Formula & Space group & System & Method & Remark & Result \\
\hline
tungsten & Im-3m, No. 229 & In randomly substituted for W, 12.0 defects per 100 lattice sites & r2SCAN on PBEsol geometries & - & electronic density of states at the Fermi energy, N(EF) 0.41 states/(eV atom) \\
In-Ga-Zn oxide (amorphous, 2:1:3 metal atomic ratio) & - & Zn atom (bonded to 4 O; 3.13 Å from the defect) at an O vacancy holding two H (charge +2; as one H on metal and a hydroxyl; the missing O was bonded to 1 Ga and 3 Zn; nearest metals Zn at 1.9 Å, Zn at 2.0 Å, Zn at 2.3 Å, Ga at 3.1 Å and Zn at 3.4 Å) & r2SCAN & not checked against measurements; a learned potential made the glass; without the cell's charged background, about 0.2 eV higher per unit of positive charge; with the core hole its sign may differ & initial-state contribution to the Zn 1s binding energy shift from the average over Zn atoms in the defect-free film 0.04 eV; ΔEB(Zn 1s, initial state) with respect to the same site in the defect-free cell 0.27 eV \\
amorphous In-Ga-Zn oxide (In:Ga:Zn = 1:2:1) & - & O atom (bonded to 1 In and 2 Ga at 1.85 to 2.16 Å), defect-free, quenched sample 7 & r2SCAN & such values missed their lab check; a learned potential made the glass & ¹⁷O quadrupole coupling C_Q (eQV_zz/h) 5.75 MHz; η (EFG) 0.38 \\
RuTi & Pm-3m, No. 221 & potassium diffusion by exchange with a vacancy, replacing titanium, with a titanium-site vacancy as its partner & r2SCAN & - & net atomic charge of K from Bader analysis, lowest-energy state 0.49 e; μ(K) in the lowest-energy state 0 Bohr magnetons; ΔV_rel (ground state) 4.2 Å^3; nearest potassium-ruthenium separation in the lowest-energy state 2.68 Å; nearest potassium-titanium separation in the lowest-energy state 3.11 Å \\
Si(100)-(2×1), with one OH and one H on each dimer, and every OH on the same side of the row & - & C atom (in C12H31MoN4; bonded to 3 H and N; C-N 1.46 Å; one of 2 alike) of reacted Mo(NtBu)2(NMe2)2 (turned into C12H31MoN4 (with H from the slab, on O)), coverage 0.42 per nm² & HSE06 ΔSCF on r2SCAN+rVV10 geometries & its lab check passed, but had no case like this; the surface is metastable, as it has a lower form; other products may be lower & C 1s binding energy (referenced to the vacuum level of the adsorbate-free surface, calibrated to one measured line) 289.55 eV \\
La2Si2O7 in the amorphous state & - & reaction La-O + H2S → La-SH + H-O of one molecule with one La-O bond, one representative site: d(La–O) = 2.51 Å, attacked La neighbors 8 O, leaving O neighbors 1 Si + 3 La, ∠La–O–X = 103°, 106°, 118° from this bond & r2SCAN+rVV10 & a learned potential made the glass; other bonds change too; the molecule splits at another bond first; the attacked bond doesn't fully break; counted from a lower form of the glass & change in zero-point energy on reaction (from the free molecule and the empty glass) 0.16 eV \\
m-zirconia & - & Cl_O-Ga_Zr, charge +1, spin 1/2, on the O site with 3 Zr at a mean 2.09 Å, about C1 symmetry, nucleus: Zr with 7 O at 2.05 to 2.30 Å, 2.05 Å from the atom with the most spin & r2SCAN on HSE06 geometries & this charge is never the stable one & quadrupolar coupling constant of ⁹¹Zr 44.3 MHz; spin density integrated over the atom's Voronoi cell -0.019 electrons \\
amorphous In-Ga-O with In:Ga = 3:1 & - & In atom (neighbours O at 2.08, 2.09, 2.11, 2.19 and 2.26 Å; nearest metal In at 3.16 Å; 2.41 Å from the defect) at interstitial H (charge +1; as a hydroxyl; nearest metals In at 2.4 Å, In at 2.4 Å, In at 2.8 Å, In at 2.9 Å and In at 2.9 Å) & r2SCAN ΔSCF & not checked against measurements; a learned potential made the glass; without the cell's charged background, about 0.2 eV higher per unit of positive charge & In 3d core-level binding energy shift relative to the In average in the defect-free film 0.31 eV \\
cubic BAs & F-43m & interstitial Co, in the lowest form on its migration path & PBEsol & not checked against measurements & defect relaxation volume for q = 0 7.3 Å^3 \\
(111)-oriented CoSi2 with a bare surface ending in the atomic planes Si, Co, Si & - & intact adsorbed SiH3, 0.91 nm⁻² coverage & r2SCAN on r2SCAN+rVV10 geometries & - & work function of the adsorbate-covered surface 4.96 eV \\
cubic diamond (carbon) & - & As_C-Be_C, charge 0, spin 1/2, about C3v symmetry, nucleus: C with 4 C at 1.53 to 1.54 Å, 4.91 Å from the atom with the most spin, mean of 3 alike & HSE06 & - & isotropic ¹³C hyperfine coupling constant 13.9 MHz; dipolar part of the ¹³C hyperfine interaction, (A∥ − A_iso)/2 2.19 MHz; spin density integrated over the atom's Voronoi cell 0.016 electrons; s contribution to the site's PAW-sphere spin magnetisation 0.002 electrons; atomic p spin population ρp (PAW sphere) 0.010 electrons \\
perovskite (CaTiO3)_8 cell with Ti occupying 1 of the Ca positions and 1 more left vacant & - & minimum-energy configuration among those tried, full stress relaxation, space group 25, pseudocubic axes a ≤ b ≤ c & r2SCAN+rVV10 & not checked against measurements; the perovskite cell's tilts and polarity may come from its cation order & average cation–anion–cation bond angle between linked octahedra 149.7 deg \\
In-Ga-Zn oxide (amorphous, 5:1:6 metal atomic ratio) & - & In atom (neighbours O at 2.04, 2.11 and 2.11 Å; nearest metal Zn at 2.97 Å; 1.75 Å from the defect) with the most spin in its sphere at an O vacancy holding one H (charge 0; as H on metal; the missing O was bonded to 2 In and 2 Zn; nearest metals In at 1.7 Å, In at 2.1 Å, Zn at 2.5 Å, Zn at 2.7 Å and Zn at 2.9 Å) & r2SCAN & a learned potential made the glass; it may ionize in a larger cell; this form is never the stable one in HSE06 & atomic s spin population ρs in the PAW sphere 0.137 electrons; p-electron spin moment of the atom within its PAW sphere 0.096 electrons; d-projected spin population within the atomic PAW sphere 0.001 electrons \\
molybdenum disulfide & P63/mmc, No. 194 & 2H, uniaxial tensile stress along [0001] & optB88-vdW & - & σ_true (tension, ε = 15%) 1.83 GPa \\
Cl-covered Ge(001)-2×1 & - & neutral Bi atom on Ge's site, 1.28 nm² cell & RPBE//r2SCAN+rVV10 & r2SCAN+rVV10 missed its lab check & segregation energy from the ninth to the second atomic layer, negative if favourable -0.29 eV; segregation energy from the ninth to the third atomic layer (between the dimer rows), negative if favourable -0.17 eV; E_seg(9→3), site below a dimer row, negative = favourable -0.22 eV; energy of the atom in the fourth layer between the dimer rows relative to the ninth layer -0.19 eV; E(layer 4, under a dimer row) − E(layer 9) -0.09 eV; segregation energy from the ninth to the sixth atomic layer, negative if favourable -0.12 eV \\
amorphous In-Ga-O with In:Ga = 2:1 & - & O atom (bonded to 2 In and 1 Ga; 2.76 Å from the defect) at an O vacancy holding one H (charge -1; as H on metal; the missing O was bonded to 1 In and 2 Ga; nearest metals In at 1.5 Å, Ga at 2.1 Å, Ga at 2.1 Å, In at 3.2 Å and Ga at 3.4 Å) & HSE06 on r2SCAN geometries & such values missed their lab check; a learned potential made the glass; the structure isn't a minimum in HSE06; it may ionize in a larger cell; metals trap two of the electrons, and in HSE06 such forms are almost never as stable as charge +1 & ¹⁷O quadrupole coupling C_Q (eQV_zz/h) 5.43 MHz \\